Compound & Symmetry & Case & Method & Product ρλ of resistivity and mean free path (constant mean free path) [×10⁻¹⁶ Ω m²] \\
\hline
BaPt4Ge12 & Im-3 & r2SCAN structure & DFT-PBEsol & 19.4 \\